Simulation summary

a-InGaZnO4, O atom (bonded to 4 Zn; 2.17 Å from the defect) at interstitial H (charge -1; as a hydroxyl; nearest metals Zn at 2.3 Å, In at 2.4 Å, Zn at 2.4 Å, Zn at 2.5 Å and Zn at 2.8 Å) by r2SCAN (remark: not checked against measurements; a learned potential made the glass; it may ionize in a larger cell; metals trap two of the electrons, and in HSE06 such forms are almost never as stable as charge +1; includes a lasting rearrangement of the glass; without the cell's charged background, about 0.2 eV higher per unit of positive charge; with the core hole its sign may differ) -> initial-state O 1s binding-energy shift (relative to its element's mean in the defect-free film) 0.37 eV, initial-state O 1s binding-energy shift (relative to the same atom without the defect) 0.23 eV
gas-phase reaction MoMe6 + NH3 → MoMe5(NH2) + CH4 by transition-state theory on ωB97M-V//PBE0-D3(BJ) (remark: not checked against measurements; the barrier from the reactants' complex may be much higher) -> log10 of the rate per molecule in s⁻¹ under 100 Pa of the co-reactant (200 °C) -6.8, log10 of the rate per molecule in s⁻¹ under 100 Pa of the co-reactant (300 °C) -5.3, log10 of the rate per molecule in s⁻¹ under 100 Pa of the co-reactant (400 °C) -4.1
gas-phase dissociation SnPhCl3⁻ → SnCl3⁻ + Ph by ωB97M-V//ωB97X-D3(BJ) (remark: not checked against measurements) -> dissociation energy at 0 K 1.07 eV
monoclinic HfO2 (P21/c), C on O's site next to interstitial H, charge +3, at a 3-fold site of O, C1 symmetry, atom: the defect's H, with 1 C and 2 Hf as neighbours by r2SCAN -> single-atom (Einstein) wavenumber (stiffest axis, with all other atoms held) 3071 cm-1, single-atom (Einstein) wavenumber (middle axis, with all other atoms held) 1244 cm-1, single-atom (Einstein) wavenumber (softest axis, with all other atoms held) 1095 cm-1
orthorhombic titanium disilicide (Cmcm), 0.2 at.% Ti-rich by PBEsol + transition-state theory with r²SCAN vibrations (remark: the same calculation in r2SCAN missed its lab check on diffusion in compounds; leaves out a mechanism that could be faster; a lower path may exist) -> Arrhenius activation energy at 300 °C of the net-transport (not tracer) diffusivity of whole formula units (along c) 5.14 eV, log10 of the net-transport (not tracer) diffusivity of whole formula units in cm²/s at 100 °C (along c) -66.7, log10 of the net-transport (not tracer) diffusivity of whole formula units in cm²/s at 300 °C (along c) -42.5, log10 of the net-transport (not tracer) diffusivity of whole formula units in cm²/s at 400 °C (along c) -35.8
reaction Ru(CH2CHCH2)2(cod)* → Ru(CH2CHCH2)(CH2CHCH)(cod)* + H* on Ru(0001), cod: 1,5-cyclooctadiene by rev-vdW-DF2 (remark: this method puts whole depositions too far uphill) -> reaction energy (each species adsorbed separately) -2.58 eV
unsupported (-111) nanosheet comprising 5 cationic layers of m-ZrO2 (P21/c), adsorbate density 1 NH3/44 Å² on each face by r²SCAN+rVV10 (remark: not checked against measurements; sensitive to the arrangement of H; the k-mesh can miss a band edge) -> ionisation energy (mean of both faces) 5.53 eV, electron affinity (mean of both faces) 1.43 eV, theoretical band gap (counting any surface states) 4.10 eV
low-cristobalite SiO2(101) with 4.9 single silanol groups per square nanometre, reaction O-Hf(NEt2)3* + H2S → O-Hf(NEt2)2(SH)* + HNEt2 (co-reactant's ligand exchange; following O-H* + Hf(NEt2)4 → O-Hf(NEt2)3* + HNEt2; the grafted Hf is bonded to one O and one OH of the surface), 1.63 nm² slab cell by HSE06-D3(BJ)//r²SCAN+rVV10 (remark: not checked against measurements) -> adsorption energy before reaction (negative if bound) -0.52 eV, reaction energy (from the separated reactants to the separated products) -0.25 eV, reaction energy (from the separated reactants to the separated products, at the best site found) -0.56 eV, reaction energy (from the separated reactants to the adsorbed products, before desorption) -0.74 eV, desorption energy of the gaseous product 0.49 eV
Co monomer on Ta(110) with a quarter of the first-layer atoms replaced by Al by transition-state theory on PBEsol with r²SCAN+rVV10's prefactor (remark: not checked against measurements; the added element's arrangement is assumed) -> rate per path of hopping in the easiest direction (25 °C) 0.0012 s⁻¹, rate per path of hopping in the easiest direction (100 °C) 1.8 s⁻¹, rate per path of hopping in the easiest direction (250 °C) 6900 s⁻¹, rate per path of hopping in the easiest direction (400 °C) 680000 s⁻¹
amorphous multicomponent oxide with In, Ga and Zn cations in a mole ratio of 1:1:4, Ga atom (bonded to 4 O at 1.82 to 1.90 Å), melt-quench model no. 1, without defects by HSE06 on r²SCAN geometries (remark: such values missed their lab check; a learned potential made the glass) -> quadrupole coupling C_Q of ⁷¹Ga 7.9 MHz
gas-phase ion-pair formation e⁻ + As(NMe2) → As⁻ + NMe2⁺ + e⁻ by B2GP-PLYP-D3(BJ)//ωB97X-D3(BJ) (remark: not checked against measurements; a ground state's spin is unsure; the ion is taken intact, though it has a lower isomer) -> thermochemical threshold energy at 0 K 10.32 eV
CH2CH(CH)O(ads) → CH2CH(C)O(ads) + H(ads) on the Mo(321) surface by RPBE//rev-vdW-DF2 (remark: not checked against measurements) -> reaction energy (each species adsorbed separately) -0.94 eV
gas-phase dissociative ionization e⁻ + BMeI → BMe + I⁺ + 2 e⁻ by CCSD(T)//ωB97X-D3(BJ) (remark: not checked against measurements) -> thermochemical threshold energy at 0 K 12.56 eV
clean Mo(110) surface versus an a-SiO2 surface with 4.1 OH groups per nm², initial uptake of trimethylindium after the inhibitor (dimethylamino)trimethylsilane (100 Pa; a layer with a one-molecule gap in each cell wherever it stays), gas-phase precursor at a pressure of 10 Pa by transition-state theory on r²SCAN+rVV10 (no better than guessing on published processes) (remark: this method missed its lab check on sticking probabilities; first steps on ideal surfaces, not a film's selectivity; one patch of a glass that a learned potential made; the slab has a lower form; this approach missed its lab check on selectivity; uptake on Mo(110) may be too high; uptake on SiO2 may be too high) -> log10 of the uptake rate on Mo(110) over that on SiO2 (150 °C) 5.5, log10 of the uptake rate on Mo(110) over that on SiO2 (250 °C) 5.6
the gas-phase reaction CH3CHNC(CH3)NC(CH2)CH3 → CH3C(CH2)NCCH3 + CH3CHN by CCSD(T)//PBE0-D3(BJ) (remark: not checked against measurements) -> reaction enthalpy at 298 K 324.8 kJ/mol
dissociation of an isolated InHF2 molecule into InF2 and H⁻ upon capture of a free electron by CCSD(T)//ωB97X-D3(BJ) (remark: not checked against measurements) -> thermochemical threshold energy at 0 K 2.23 eV